DFT results

Calculations on gaseous Fe(OH) (name: hydroxoiron) with ωB97X-D3(BJ) (remark: a ground state's spin is unsure) yield a Hirshfeld charge on the Fe atom of 0.28 e, a Hirshfeld charge on the hydroxo ligand of -0.28 e, a Hirshfeld spin population on the Fe atom of 4.76 and a Hirshfeld spin population on the hydroxo ligand of 0.24.

With ωB97X-D3(BJ), we obtain for gaseous FeMe (name: methyliron) a Hirshfeld charge on the Fe atom of 0.18 e, a Hirshfeld charge on the methyl ligand of -0.18 e, a Hirshfeld spin population on the Fe atom of 2.97 and a Hirshfeld spin population on the methyl ligand of 0.03.

With ωB97X-D3(BJ), we obtain for gaseous Fe(PF3) (name: (trifluorophosphine)iron) (remark: a ground state's spin is unsure) a Hirshfeld charge on the Fe atom of -0.02 e, a Hirshfeld charge on the trifluorophosphine ligand of 0.02 e, a Hirshfeld spin population on the Fe atom of 4.02 and a Hirshfeld spin population on the trifluorophosphine ligand of -0.02.

Calculations on gaseous FeBr(CO) (name: bromo(carbonyl)iron) with ωB97X-D3(BJ) yield a Hirshfeld charge on the Fe atom of 0.34 e, a Hirshfeld charge on the Br atom of -0.32 e, a Hirshfeld charge on the carbonyl ligand of -0.02 e, a Hirshfeld spin population on the Fe atom of 3.12, a Hirshfeld spin population on the Br atom of 0.02 and a Hirshfeld spin population on the carbonyl ligand of -0.14.

Calculations on gaseous FeOF2 (name: difluorooxoiron) with ωB97X-D3(BJ) yield a Hirshfeld charge on the Fe atom of 0.73 e, a Hirshfeld charge on the O atom of -0.21 e, a Hirshfeld charge on each F atom of -0.26 e, a Hirshfeld spin population on the Fe atom of 3.21, a Hirshfeld spin population on the O atom of 0.51 and a Hirshfeld spin population on each F atom of 0.14.

Calculations on gaseous FeS (name: iron monosulfide) with ωB97X-D3(BJ) yield a Hirshfeld charge on the Fe atom of 0.42 e, a Hirshfeld charge on the S atom of -0.42 e, a Hirshfeld spin population on the Fe atom of 3.56 and a Hirshfeld spin population on the S atom of 0.44.

Calculations on gaseous FeI2(CO)⁺ (quartet, rearranged, cation of: carbonyldiiodoiron) with ωB97X-D3(BJ) yield a Hirshfeld charge on the Fe atom of 0.41 e, a Hirshfeld charge on each I atom of 0.16 e, a Hirshfeld spin population on the Fe atom of 3.51 and a Hirshfeld spin population on each I atom of -0.28.

With ωB97X-D3(BJ), we obtain for gaseous FeO2 (name: iron dioxide) (remark: a ground state's spin is unsure) a Hirshfeld charge on the Fe atom of 0.64 e, a Hirshfeld charge on each O atom of -0.32 e, a Hirshfeld spin population on the Fe atom of 3.19 and a Hirshfeld spin population on each O atom of 0.41.